When Ni2Cu3 (Immm) (+2% biaxial strain in the (100) plane) is calculated with SCAN+rVV10, the DOS within ~0.2 eV of EF is 0.864 states/eV per atom, the spin polarisation in the vicinity of the Fermi level is -58.03 % and the highest spin magnetic moment among all atomic sites is 0.469 μ_B. When Hf5Pt3 (P-4m2) is calculated with WC (remark: doubtful: it includes the strain energy of another functional's geometry), the ΔHf is -0.8 eV atom⁻¹. We ran WC on Be4 Cs1 Sb3 (P4/mmm) and found that its volume is 23 Å³/atom. We ran B1WC on N6 Sr1 (Fddd) and found that its theoretical electronic band gap is 4.9 eV. When Hf1 N3 Nb1 Zr1 (P3m1) (cell parameters taken from HfTiNbN3) is calculated with r²SCAN, the DOS within ~0.2 eV of EF is 0.306 states/eV per atom. We ran MS-B86bl on Cs2ZrI6 (Fm-3m) and found that its theoretical electronic band gap is 2.3 eV. When Ca6SnSiO2 (P4/mmm) (+2.4% biaxial strain in the (110) plane) is calculated with r²SCAN, the lattice strain Δd/d0 of the (110) planes is -1.130 %. We ran r2SCAN+rVV10 on Ge5 Si1 V2 W1 (P1) and found that its volume is 14 Å³/atom.